First-principles data

HSE06 ΔSCF on r2SCAN+rVV10 geometries run on bare (100)-oriented silicon surface with asymmetric dimers in a primitive (2×2) pattern, O atom (bonded to C; 4.2 Å above the adsorbate-free surface's top heavy atom; one of 3 alike) of intact adsorbed Mo(CO)6, adsorbed at a surface density of 0.85 × 10¹⁴ per cm² (remark: its lab check passed, but had no case like this; at best metastable, as a reacted form is lower; less sure, as electrons probably drifted into a level that the hole pulls down) finished: core-level O 1s binding energy (from the vacuum level of the adsorbate-free surface, calibrated to one measured line) = 538.67 eV
RPBE on r2SCAN geometries run on platinum (Fm3̄m), hydrogen interstitial at an intrinsic-type stacking fault with (111) fault plane (remark: not checked against measurements) finished: segregation energy (on the lowest site in the fault, negative if bound) = -0.095 eV
r2SCAN+rVV10 run on H-covered Si(001)-2×1, neutral Bi atom on Si's site, 2.36 nm² cell finished: mean length of the Bi atom's bonds to the host (in the ninth atomic layer) = 2.63 Å, mean length of the Bi atom's bonds to the host (in the top atomic layer, without that site's H) = 2.71 Å
r2SCAN+rVV10 run on clean Si(001)-2x1, Ge top layer, reaction Sn (adatom) + Ge (top layer) → Sn (top layer) + Ge (adatom) (incorporation of an adatom), 2.36 nm² surface cell finished: mean length of the Sn atom's bonds to the host (as an adatom) = 2.74 Å, mean length of the Sn atom's bonds to the host (in the top layer) = 2.70 Å
LAK on r2SCAN geometries run on In-Ga-Zn oxide (amorphous, 3:1:2 metal atomic ratio), O atom (bonded to 1 In and 3 Zn at 1.97 to 2.14 Å), melt-quench model no. 7, without defects (remark: such values missed their lab check; a learned potential made the glass; the sign means little, as η is near 1) finished: quadrupole coupling C_Q of ¹⁷O = 2.00 MHz
r2SCAN-D4//ωB97X-D3(BJ) run on gaseous Se(OEt)2, name: diethoxoselenium (remark: not checked against measurements) finished: vertical ionization energy = 8.25 eV, adiabatic ionization energy = 7.80 eV, adiabatic electron affinity = 1.03 eV, anion vertical detachment energy = 2.49 eV
r2SCAN with HSE06 band edges run on ScAl₇N₈ (Cm), Zr dopant on an Al site (ZrAl), ordered compound, not a random alloy, Wyckoff site 2a, 4 × N at d_avg = 1.91 Å, Δμi = 0 for every element i (relative to the pure element) (remark: not checked against measurements) finished: formation energy with Fermi level in mid gap = 0.18 eV, most stable charge with Fermi level in mid gap = 1 e
RPBE//rev-vdW-DF2 run on Zn(C₂H₅)_ads + MoO₂F₂_ads → Zn(C₂H₅)F_ads + MoO₂F_ads over Mo(110) (remark: only an estimate, as no saddle converged; the top lies below the separated reactants or products) finished: activation barrier from the separately adsorbed reactants = 0.65 eV
r2SCAN+rVV10 run on Sc,W-codoped polar orthorhombic HfO₂ (Pca2₁) with 6.25% Sc and 3.12% W on the cation sites, zero stress, single Hf₂₉Sc₂WO₆₄ SQS, single domain, axis 1 ∥ long axis, axis 3 ∥ P (fluorite reference) finished: clamped-ion piezoelectric constant e33 = 0.62 C/m², internal-strain part of the piezoelectric constant e33 = -2.07 C/m², clamped-ion elastic constant C33 = 454 GPa
RPBE//rev-vdW-DF2 run on HfI/HfSi(210) (Si termination, lattice parameters b < c < a) (remark: the same calculation in rev-vdW-DF2 missed its lab check) finished: formation energy (against Hf(s), HI(g) and H2(g)) = -0.92 eV
PBE0-D3(BJ) run on gaseous TeMe(NEtMe) finished: Te-C distance (centre to ligand) = 2.145 Å, Te-N distance (centre to ligand) = 2.025 Å, intrinsic atomic orbital charge on the central Te = 0.44 e, Bader charge on the central Te = 0.67 e
HISS + transition-state theory with a kT/h prefactor run on near-interface regular oxygen atom, a-HfO₂ on a-InGa₃Zn₂O₈, 4.0 Å into the amorphous InGa3Zn2O8 from interface 2, total charge +1, reaction: O-H → H on another O, sought towards the channel's middle (remark: one path at one site in one model; not checked against measurements) finished: log10 of the zero-point-corrected forward rate per second (at 125 °C) = -2.7, log10 of the zero-point-corrected forward rate per second (at 400 °C) = 3.9